Computed values

[r²SCAN+U] SnNiLiO₄ (Imma, #74): E_form = -1.67 eV atom⁻¹
[r²SCANh] CaMg7Zn4O12 (P3m1): E_form = -2.50 eV atom⁻¹
[r²SCAN+rVV10] CuHo₂Ge₄O₁₂ (P-1, #2): E_form = -2.33 eV atom⁻¹
[r²SCAN+rVV10] BiLuSrBaO₆ (Pc, #7): E_form = -2.74 eV atom⁻¹
[r2SCAN] IrFeTi₂Sb₂ (R3m, #160): E_form = -0.62 eV atom⁻¹
[HSEsol] SnSc₁₆Ca₇Se₃₂ (C2/m, #12): E_form = -1.98 eV atom⁻¹
[r²SCAN+rVV10] Dy₃Se₂ (R-3m, #166): E_form = -1.64 eV atom⁻¹
[r2SCAN] cubic antiperovskite Ca₃GeO (Pm-3m, #221): E_form = -1.74 eV atom⁻¹
[r²SCAN-L] SrAg2Au (I4/mmm): E_form = -0.25 eV atom⁻¹
[r2SCAN] InCu₂S₃ (Fdd2, #43): E_form = -0.54 eV atom⁻¹
[r²SCAN+rVV10] Ga₂AgLi (P4/mmm, #123): E_form = -0.16 eV atom⁻¹
[PBEsol] Ni₃Si₂ (Cmcm, #63): E_form = -0.61 eV atom⁻¹ [observed: Ni3Si2 (orthorhombic, Cmc21): formation enthalpy = -224 kJ/mol (298 K)]
[r2SCAN] ZrKS₂ (R-3m, #166): E_form = -1.76 eV atom⁻¹
[r2SCAN] La₃O₃Se (C2/m, #12): E_form = -3.24 eV atom⁻¹
[HSE06] ZrHfSrBaO₆ (F-43m, #216): E_form = -3.41 eV atom⁻¹
[r2SCAN] TaTi₃ (Fm-3m, #225): E_form = 0.10 eV atom⁻¹